Calculated properties

crystal; space group; case; functional; remark; result
ordered Sc0.875Ga0.125N; #12; neutral hydrogen interstitial (H_i), 32-atom cell; DFT-HSE06; -; "computed max. energy gap near E_F 1.142 eV; computed highest occupied to lowest unoccupied eigenvalue gap 0.000 eV"
BaCaPt; #129; (100) surface, 9.4 Å film; DFT-HSE06; -; work function 2.50 eV
potassium μ-oxo-bis(pentachlororuthenate(IV)); #139; selenium incorporated on the chlorine sublattice (Se_Cl) (1-fold site), 1 in 20; DFT-r2SCAN; -; "total spin magnetic moment of the cell 1 Bohr magnetons; largest local spin magnetic moment μ_spin 0.890 Bohr magnetons"
tantalum(V) oxide; #55; neutral oxygen vacancy (V_O) (site 3 of 3), 28-atom cell, O-rich; LAK; doubtful: it includes the strain energy of another functional's geometry; ΔE_f 6.44 eV